DFT results

ordered In0.5Ga0.25Al0.25As in I-4, tetragonal was studied in DFT-PBEsol, where its unit-cell parameter a equals 5.890 Å and its unit cell dimension c equals 11.67 Å. Carbon-site boron in CO2 (carbon dioxide) in P3121, trigonal (1 out of 18) was studied in DFT-r2SCAN, where its unit-cell parameter a equals 4.045 Å, its unit cell dimension c equals 4.588 Å, its average distance from the dopant site to its 4 nearest neighbors equals 1.454 Å and its change in average atomic volume equals 1.160 %. Within DFT-r2SCAN, carbon-site nitrogen (next to 6 Ta) in C4 Hf1 Ta3 in Pm-3m, cubic (1 out of 16) is found to have a unit-cell parameter a of 4.502 Å, an average distance from the dopant site to its 6 nearest neighbors of 2.336 Å and a change in average atomic volume of -0.093 %. Within DFT-PBE, O6 Pb1 Sr1 Ti2 in P4mm, tetragonal is found to have a unit-cell parameter a of 5.535 Å, a unit cell dimension c of 4.196 Å, a density of 6.286 g cm⁻³, an average nearest-neighbor distance of 2.028 Å and an average distance from Ti to its 5 nearest neighbors of 1.942 Å. Within DFT-PBE, ordered Mg0.5Zn0.5O in P4/mmm, tetragonal (+3% biaxial strain in the (001) plane) is found to have a unit-cell parameter a of 3.131 Å and a unit cell dimension c of 4.182 Å. RbCdCl3 in Pm-3m was studied in DFT (LDA), where its unit-cell parameter a equals 5.091 Å, its density equals 3.829 g cm⁻³, its average nearest-neighbor distance equals 2.756 Å and its average distance from Cd to its 6 nearest neighbors equals 2.545 Å. Measurements on Fe (Im-3m) find a = 2.87 Å (298 K). bcc elemental iron in Im-3m, cubic was studied in DFT-PBE, where its unit-cell parameter a equals 2.843 Å. Within DFT-r2SCAN, β-tritin tetranitride is found to have a unit-cell parameter a of 8.855 Å and a unit cell dimension c of 3.440 Å. Within r²SCAN+D3(BJ), sulfur-site phosphorus in demicheleite-(Cl) (bismuth thiochloride) (dopant: P, 25%) is found to have a unit-cell parameter a of 8.058 Å, a lattice parameter b of 4.000 Å, a unit cell dimension c of 9.577 Å, an average distance from the dopant site to its 3 nearest neighbors of 2.671 Å and a change in average atomic volume of -0.262 %. Within DFT-PBEsol, aluminum-site cobalt in Al1 In1 Mg1 O4 in Imma, orthorhombic (1 out of 4) is found to have a unit-cell parameter a of 5.910 Å, a lattice parameter b of 6.122 Å, a unit cell dimension c of 8.601 Å, an average distance from the dopant site to its 6 nearest neighbors of 1.965 Å and a change in average atomic volume of -0.265 %. Within DFT-PBE, C1 Hf3 N3 Zr1 in Cm, monoclinic is found to have a unit-cell parameter a of 5.623 Å, a lattice parameter b of 3.242 Å, a unit cell dimension c of 10.76 Å, a density of 11.70 g cm⁻³, an average nearest-neighbor distance of 2.280 Å and an average distance from Zr to its 6 nearest neighbors of 2.311 Å. Sn substituting for Al (site 2 of 2) in Ga2AlN3 in P3m1 (16.7% Sn) was studied in DFT-PBE, where its unit-cell parameter a equals 3.221 Å, its unit cell dimension c equals 15.69 Å, its average distance from the dopant site to its 4 nearest neighbors equals 2.162 Å and its change in average atomic volume equals 3.179 %. Within DFT-PBEsol, zinc-site gallium in Mn1 Zn1 in Pm-3m, cubic (dopant: Ga, 6.25%) is found to have a unit-cell parameter a of 2.934 Å, an average distance from the dopant site to its 8 nearest neighbors of 2.530 Å and a change in average atomic volume of -0.212 %. Within PBE+D3(BJ), aluminum-site cadmium (site 2 of 4) in ordered AlSe0.75S0.25 in P3m1, trigonal (1 out of 16) is found to have a unit-cell parameter a of 3.719 Å, a unit cell dimension c of 15.88 Å, an average distance from the dopant site to its 4 nearest neighbors of 2.612 Å and a change in average atomic volume of -0.250 %. Within DFT-PBE, C1 N2 Ta2 V1 in Amm2, orthorhombic is found to have a unit-cell parameter a of 2.905 Å, a lattice parameter b of 9.049 Å, a unit cell dimension c of 5.122 Å, a density of 11.17 g cm⁻³, an average nearest-neighbor distance of 2.015 Å and a minimum atomic pair distance r_min of 1.930 Å. In the lab, BiCrO3 (perovskite, C2/c) shows a density of 8.715 g/cm³ (from unit-cell volume). BiCrO3 (bismuth chromite) in R32, rhombohedral was studied in DFT-PBE, where its unit-cell parameter a equals 5.654 Å, its unit cell dimension c equals 14.30 Å, its density equals 7.775 g cm⁻³, its average nearest-neighbor distance equals 2.100 Å and its average distance from Bi to its 6 nearest neighbors equals 2.392 Å. ordered Ta0.5Nb0.5As0.5P0.5 in Imm2, orthorhombic was studied in DFT-r2SCAN, where its unit-cell parameter a equals 3.376 Å, its lattice parameter b equals 3.403 Å, its unit cell dimension c equals 11.61 Å, its density equals 9.459 g cm⁻³, its average nearest-neighbor distance equals 2.555 Å and its minimum atomic pair distance r_min equals 2.526 Å. Within DFT-r2SCAN, zinc-site gallium in Mg2 O3 Zn1 in P-3m1, trigonal (1 out of 4) is found to have a unit-cell parameter a of 3.007 Å, a unit cell dimension c of 7.365 Å, an average distance from the dopant site to its 6 nearest neighbors of 2.156 Å and a change in average atomic volume of 2.110 %. Aluminum-site silicon in Al1 Mo6 Pt1 in Pm-3, cubic (1 out of 4) was studied in DFT-PBE, where its unit-cell parameter a equals 4.977 Å, its average distance from the dopant site to its 12 nearest neighbors equals 2.753 Å and its change in average atomic volume equals -0.434 %. Ga4 Ru3 in P-1, triclinic was studied in DFT-PBEsol, where its unit-cell parameter a equals 4.067 Å, its lattice parameter b equals 5.098 Å and its unit cell dimension c equals 6.165 Å. In experiments on As1 Cu1 Mg1 (P4/nmm), a = 3.96, c = 6.23 Å (Cu2Sb type). As1 Cu1 Mg1 in P4/nmm, tetragonal was studied in DFT-PBE, where its unit-cell parameter a equals 4.010 Å and its unit cell dimension c equals 6.320 Å. Selenium-site nitrogen (site 1 of 2) in ordered PtS0.5SeTe0.5 in Pm, monoclinic (1 out of 8) was studied in PBE+D3(BJ), where its unit-cell parameter a equals 4.956 Å, its lattice parameter b equals 3.752 Å, its unit cell dimension c equals 6.480 Å, its average distance from the dopant site to its 3 nearest neighbors equals 2.183 Å and its change in average atomic volume equals -1.820 %. ordered Sn0.5Ge0.5O2 in Cmmm, orthorhombic was studied in DFT-PBEsol, where its unit-cell parameter a equals 6.451 Å, its lattice parameter b equals 6.562 Å, its unit cell dimension c equals 3.060 Å, its density equals 6.547 g cm⁻³, its average nearest-neighbor distance equals 1.929 Å and its minimum atomic pair distance r_min equals 1.883 Å. ordered Hf0.5Zr0.5N in Pm, monoclinic was studied in DFT-r2SCAN, where its unit-cell parameter a equals 5.585 Å, its lattice parameter b equals 3.216 Å, its unit cell dimension c equals 7.906 Å and its lattice parameter β (conventional cell) equals 90.07 deg.